First-principles data

Calculations on Co₂AlSi in P4/mmm with DFT-r2SCAN yield a plasma frequency ωp of 5.48 eV, a root mean square (RMS) electron velocity on the Fermi surface of 7.15 ×10⁵ m/s, a ρ0λ product of 12.0 ×10⁻¹⁶ Ω m², a lowest Drude plasma frequency of 5.42 eV, a maximum plasma energy ħω_p of 5.59 eV and a product of resistivity and electron mean free path along the most favourable axis of 11.9 ×10⁻¹⁶ Ω m².

Calculations on Ca2Zn2Si3 in Cmcm with DFT-r2SCAN yield a Bader volume averaged over Ca sites of 13.7 Å^3, a Bader volume averaged over Zn sites of 16.2 Å^3 and a Bader volume averaged over Si sites of 24.5 Å^3.